Relaxed structures from a DFT study of the gas-phase protolysis Ni(EtCp)2 + CH3OH → Ni(CH3O)(EtCp) + EtCpH; EtCpH: 1-ethylcyclopentadiene

They can include metastable forms and fragments. Learned potentials proposed many of the starting structures.

A free molecule (8 C, 12 H, 1 Ni and 1 O atoms, triplet), relaxed in ωB97X-D3(BJ):
22
pbc="F F F"
Ni 0.031 1.264 -0.524
C 1.294 -1.79 0.834
H 1.534 -2.864 0.863
H 1.933 -1.287 1.577
H 1.57 -1.4 -0.159
C -0.19 -1.549 1.118
H -0.446 -1.947 2.116
H -0.804 -2.113 0.398
C -0.59 -0.098 1.054
C 0.121 1.01 1.609
H 1.057 0.955 2.164
C -0.595 2.205 1.303
H -0.302 3.217 1.585
C -1.75 1.844 0.555
H -2.496 2.531 0.155
C -1.745 0.427 0.402
H -2.483 -0.163 -0.144
C 0.77 -0.078 -3.004
H -0.248 -0.265 -3.399
H 1.423 0.167 -3.863
H 1.138 -1.028 -2.566
O 0.781 0.961 -2.074

The products' complex (15 C, 22 H, 1 Ni and 1 O atoms, triplet), relaxed in ωB97X-D3(BJ):
39
pbc="F F F"
Ni 0.88 1.236 -0.567
C 2.154 -1.162 1.735
H 2.304 -2.135 2.229
H 3.04 -0.541 1.945
H 2.122 -1.327 0.647
C 0.872 -0.484 2.221
H 0.917 -0.35 3.317
H 0.007 -1.14 2.028
C 0.608 0.849 1.572
C -0.632 1.281 1.02
H -1.539 0.679 0.986
C -0.467 2.595 0.499
H -1.232 3.194 0.004
C 0.876 2.998 0.758
H 1.328 3.946 0.465
C 1.537 1.927 1.414
H 2.585 1.915 1.713
C -3.001 -2.863 0.768
H -3.939 -3.146 1.269
H -2.634 -3.742 0.215
H -2.261 -2.623 1.548
C -3.217 -1.676 -0.167
H -3.995 -1.92 -0.913
H -3.625 -0.82 0.402
C -1.982 -1.223 -0.89
C -1.979 -0.04 -1.83
H -2.621 -0.238 -2.709
C -0.537 0.079 -2.253
H -0.155 0.775 -3.002
C 0.169 -0.935 -1.68
H 1.222 -1.147 -1.87
C -0.731 -1.733 -0.828
H -0.413 -2.593 -0.236
C 3.369 1.917 -1.683
H 3.976 1.847 -2.606
H 3.188 2.994 -1.49
H 3.996 1.539 -0.85
O 2.184 1.189 -1.823
H -2.373 0.876 -1.357
